First-principles data

- InGa5N5Sb (P3m1): GGA-PBE formation enthalpy -0.29 eV atom⁻¹
- ordered AgI$_{0.75}$Cl$_{0.25}$ (Pm$\bar{3}$m): GGA-PBE formation enthalpy -0.31 eV atom⁻¹
- Hg$_{2}$O$_{5}$SnSr (P3m1): r2SCAN+D3(BJ) (remark: doubtful) density of states within about 0.2 eV of the Fermi energy 0.046 states/eV per atom
- AlInN$_{4}$Sc$_{2}$ (P$\bar{4}$m2), under uniaxial strain of -1.5% in the [100] direction: MACE-MPA-0 (machine-learned potential) cell volume per atom 13.8 A^3/atom
- WGeSi (Cm): GGA-PBE density of states within about 0.4 eV of the Fermi energy 0.196 states/eV per atom
- ordered Hf$_{0.375}$Ti$_{0.625}$N (Pmmm), under uniaxial strain of -0.8% in the [100] direction: PET-OMAD-S (machine-learned potential) energy difference ΔE with respect to the unstrained lattice 1.141 meV/atom, σ$_{uniaxial}$ (tensile > 0) -4.561 GPa
- BrCsGeI$_{2}$ (P4/mmm): SCAN reciprocal of the direction-averaged inverse hole effective mass 0.052 m_0
- ordered GaTe$_{0.5}$Se$_{0.5}$ (Pbcm): PET-MAD-S 1.6 (machine-learned potential) formation enthalpy -0.36 eV atom⁻¹
- rock-salt AgCl (Fm-3m), +1% biaxial strain in the (001) plane: PET-MAD-S 1.6 (machine-learned potential) energy difference ΔE with respect to the unstrained lattice 0.794 meV/atom, average of the two in-plane principal stresses (tension taken as positive) 0.568 GPa
- CuNi$_{2}$Ti (Fm$\bar{3}$m): EAM (force field) (remark: without LO-TO splitting) highest optical phonon frequency at Γ 280 cm⁻¹
- B1 sodium iodide: HSE06@PBE theoretical direct gap E$_{g}$,dir 4.653 eV [measured: band gap 5.9 eV]
- C$_{2}$CrTi (R$\bar{3}$m), biaxial ε$_{∥}$ = +1%, (0001) plane: GGA-PBEsol unit-cell parameter a 2.959 Å, unit-cell edge length c 14.34 Å, crystallographic density D$_{x}$ 5.675 g/cc, ⟨d$_{NN}$⟩ 2.067 Å, shortest Ti–neighbor distance in the first coordination shell 2.123 Å, longest Ti bond length in the first coordination shell 2.123 Å